DFT results

compound, system, method, remark, ¹⁷O C_Q [MHz]
amorphous InGaZnO4, "O atom (bonded to 1 In, 1 Ga and 1 Zn; 2.87 Å from the defect) at an O vacancy holding one H (charge +1; as H on metal; the missing O was bonded to 1 In, 2 Ga and 1 Zn; nearest metals Zn at 2.0 Å, Ga at 2.2 Å, In at 2.3 Å, Zn at 3.3 Å and Ga at 3.4 Å)", LAK on r²SCAN geometries, such values missed their lab check; a learned potential made the glass; includes a lasting rearrangement of the glass, 5.00